Computed values

compound	system	theory	electron affinity (EA) [eV]
HgTaSeS2	sheet	PBE	4.41